Computed values

compound	symmetry	system	theory	result
TiZnMg2	P4/mmm	-	SevenNet-l3i5 (machine-learned potential)	energy of formation 0.00 eV/atom
Ge3SeTe2	Pmmn	uniaxial [100] strain of +1.2%	PBEsol	energy relative to the unstrained cell 0.847 meV/atom; uniaxial stress, positive in tension 1.022 GPa